formula  space group  theory  remark  ΔE_f [eV/atom]
rhombohedral Ga₃AlAs₂Sb₂  R3m, rhombohedral  GAM  -  -0.1
rhombohedral La₆IrO₁₂  R-3, rhombohedral  DFT-HSE06  doubtful: it includes the strain energy of another functional's geometry  -3.0